Computed values

r²SCAN predicts that Na₅CoO₂S (P4/mmm) has a total magnetic moment per atom of 0.00 μB/atom. r²SCAN+rVV10 predicts that C₁₃H₁₀Cl₂N₂PtS (P1̄) has a Vzz at the S nucleus of -20.5 ×10²¹ V/m², a ηQ(S) of 0.66, a modulus of the sulfur nuclear quadrupole coupling e²Qq/h of 34.4 MHz and a maximum sulfur nuclear quadrupole resonance (NQR) frequency of 18.4 MHz. r²SCAN predicts that Li3In2(PO4)3 (P21/c) has a conduction-band effective mass of 0.57 m_e. r²SCAN gives Mo₃ReBe₈ (P3m1) a Be–Be nearest-neighbor distance of 2.16 Å, a nearest-neighbour bond length d(Mo–Be) of 2.57 Å and a nearest-neighbour bond length d(Re–Be) of 2.58 Å.